Calculated properties

Compound  Case  Method  Remark  Result
otherwise H-terminated Si(001)-2×1  band of the scissor of GeH2 bonded to two Si (one mode per cell) at the reacting site before the step Cl* + H* → HCl(g) (with one atom from each of two neighbouring top atoms that aren't dimerised (GeH-Cl and GeH-H); each site atom also has an outer H), 2.4 nm² per periodic cell  rev-vdW-DF2  not checked against measurements  I_IR per cell (E ⊥ surface) 13 km/mol
amorphous Si3N4 with 4.3 NH2 and 4.3 NH per nm²  band of the symmetric N-H stretch of hydrogen-bonded NH2 bonded to Si (mixed with the antisymmetric N-H stretch of weakly hydrogen-bonded NH2 bonded to Si; one mode per cell), 1.2 nm² cell  rev-vdW-DF2  not checked against measurements; one small patch, and a learned potential made the glass  I_IR per cell (E ⊥ surface) 0.0 km/mol
2×1-reconstructed (100) face of germanium with each row consisting of identically oriented OH–Ge–Ge–H dimers  band of the symmetric N-C stretch of CH3 bonded to N (mixed with the rock of CH3 bonded to N; 3 modes per cell) at the reacting site after the step O-H* + Hf(NMe2)4 → O-Hf(NMe2)3* + HNMe2, 1.3 nm² per periodic cell  r2SCAN+rVV10  not checked against measurements; this method's intensities are noisy on Si and Ge, and weak ones by twofold or more; the product may have lower forms  I_IR per cell (E ⊥ surface) 26 km/mol
hydroxylated (-111)-oriented monoclinic HfO2 surface with 2.3 × 10¹⁴ terminal and 2.3 × 10¹⁴ bridging OH per cm²  band of the antisymmetric W-F stretch of F bonded to W (one mode per cell) at the reacting site after the step O-H* + WF6 → O-WF5* + HF, 1.3 nm² per periodic cell  DFT (PBEsol)  not checked against measurements; the product may have lower forms  I_IR per cell (E ⊥ surface) 0.3 km/mol
4H-SiC(0001), with one OH on each top Si atom  band of the O-H stretch of hydrogen-bonded OH bonded to Si (one mode per cell) at the reacting site after the step O-H* + SiMe3(NMe2) → O-SiMe3* + HNMe2, 1.0 nm² cell  DFT (PBEsol)  not checked against measurements; an idealized termination; the product may have lower forms  I_IR per cell (E ⊥ surface) 86 km/mol
amorphous SiO2 surface with 4.1 OH groups per nm²  band of the antisymmetric deformation of CH3 bonded to C (mixed with the scissor of CH2 bonded to C and N; 4 modes per cell) at the reacting site after the step O-H* + O-Hf(NEtMe)3* → (O)2Hf(NEtMe)2* + HNEtMe (earlier: Hf(NEtMe)4 binds at O-H and loses NEtMe as HNEtMe), 1.5 nm² per periodic cell  DFT (PBEsol)  not checked against measurements; one small patch, and a learned potential made the glass; the product may have lower forms  I_IR per cell (E ⊥ surface) 5.8 km/mol
hydroxylated bixbyite Y2O3(111) surface with 3.1 bridging OH/nm²  band of the bend of OH bonded to three Y (the higher in wavenumber of 2 such; 6 modes per cell), 1.9 nm² per periodic cell  DFT (PBEsol)  not checked against measurements; rough, from few k-points  per-cell infrared absorption intensity summed over x and y in the surface plane 390 km/mol
AlN(10-10) with all Al on-top sites singly occupied by NH2 and all N on-top sites by H  band of the C-H stretch of CH3 bonded to N (the highest in wavenumber of 3 such; 3 modes per cell) at the reacting site after the step N-H* + Hf(NMe2)4 → N-Hf(NMe2)3* + HNMe2, 0.9 nm² per periodic cell  rev-vdW-DF2  not checked against measurements; the product may have lower forms  I_IR per cell (E ⊥ surface) 2.8 km/mol
hydroxylated α-Al2O3(0001) (15.3 bridging OH/nm²)  band of the C-H stretch of CH bonded to two C (the lower in wavenumber of 2 such; 2 modes per cell) at the reacting site after the step O-H* + Hf(MeCp)2Me(OMe) → O-Hf(MeCp)2(OMe)* + CH4, 1.4 nm² per periodic cell  r2SCAN+rVV10  not checked against measurements; the product may have lower forms  I_IR per cell (E ⊥ surface) 15 km/mol
clean Si0.5Ge0.5(001)-2×1  band of the rock of GeH3 bonded to Si (mixed with the motion of the slab's own bonds; 2 modes per cell) at the reacting site after the step GeH4(g) → GeH3* + H* (at the two atoms of one dimer (bare Si and bare Si)), 2.5 nm² cell  DFT (PBEsol)  not checked against measurements; the product may have lower forms  I_IR per cell (E ⊥ surface) 0.6 km/mol